Calculations on the (10-10) surface plane of TaN [P6$_{3}$/mmc] (12.5 Å film) with DFT-PBEsol yield a surface energy per unit area of 2.4 J m⁻². With PET-OMAD-S (machine-learned potential), we obtain for the (010) surface plane of In$_{5}$AlAs$_{6}$ [Cm] (19.2 Å film) a surface energy per unit area of 0.5 J m⁻². Calculations on PbCaB4C4(100) [I422, no. 97] (8.1 Å film) with DFT-PBE yield a surface energy per unit area of 1.9 J m⁻². Calculations on the (110) surface plane of InN [F-43m] (5.3 Å film) with DFT-PBEsol yield a surface energy per unit area of 1.5 J m⁻². Calculations on the (001) surface plane of rock-salt BiLu [Fm-3m] (9.2 Å film) with DFT-PBEsol yield a surface energy per unit area of 0.6 J m⁻². Calculations on the (100) surface plane of BaClBr [P4/nmm] (4.9 Å film) with PET-OMAD-S (machine-learned potential) yield a surface energy per unit area of 0.1 J m⁻². With DFT-r2SCAN, we obtain for the (0001) surface plane of hexagonal SnNi$_{3}$ (6.3 Å film) (remark: doubtful: it includes the strain energy of another functional's geometry) a surface energy per unit area of 1.6 J m⁻². Calculations on the (010) surface plane of Ga$_{2}$InN$_{3}$ [Imm2] (20.0 Å film) with DFT-PBE yield a surface energy per unit area of 1.6 J m⁻². With DFT-PBE, we obtain for the (11-20) surface plane of CdSe [P6$_{3}$/mmc] (6.1 Å film) a surface energy per unit area of 0.2 J m⁻². With SevenNet-l3i5 (machine-learned potential), we obtain for the (11-20) surface plane of ordered Zn$_{0.5}$Hg$_{0.5}$Te [R3m] (6.8 Å film) a surface energy per unit area of 0.1 J m⁻². Calculations on the (110) surface of zinc-blende CdS [F-43m] (4.1 Å film) with DFT-PBE yield a surface energy per unit area of 0.3 J m⁻². With DFT-r2SCAN, we obtain for the (10-10) surface of CsCdBr3 [P63/mmc] (19.8 Å film) a surface energy per unit area of 0.1 J m⁻². With DFT-r2SCAN, we obtain for the (101) surface plane of Pt$_{2}$Si [I4/mmm] (9.8 Å film) (remark: doubtful: it includes the strain energy of another functional's geometry) a surface energy per unit area of 1.4 J m⁻². Calculations on the (101) surface plane of Bi$_{2}$O$_{2}$Se [I4/mmm] (7.4 Å film) with DFT (LDA) yield a surface energy per unit area of 0.7 J m⁻². Calculations on the (10-10) surface plane of InSc$_{2}$N$_{3}$ [P-3m1] (5.6 Å film) with DFT-PBE yield a surface energy per unit area of 2.5 J m⁻². With DFT-PBE, we obtain for the (010) surface plane of ordered Zr$_{0.5}$Ti$_{0.5}$Si [Pmn2$_{1}$] (20.3 Å film) a surface energy per unit area of 2.4 J m⁻².